Calculated properties

Crystal	System	Theory	Remark	Bader partial charge on the aluminum atom [e]	net Bader charge of all ligands [e]	Outward shift of the Al atom [Å]	Smallest bond length linking the aluminum atom to the surface [Å]	Number of remaining Al–surface bonds
bare alpha-Al₂O₃(0001)	top Al atom (originally bonded to 3 O) carrying 1 dmae (the surface has 1 H on its O atoms; dmae = 2-dimethylaminoethoxide), A = 1.37 nm² per surface cell	r2SCAN+rVV10	-	2.58	-0.85	0.57	1.72	3
α-AlF₃(011̄2), 5c site	top Al atom (originally bonded to 5 F) carrying 3 acac (the surface has 3 F fewer), A = 1.92 nm² per surface cell	r2SCAN+rVV10	a state may be metastable	2.62	-2.47	3.14	1.77	1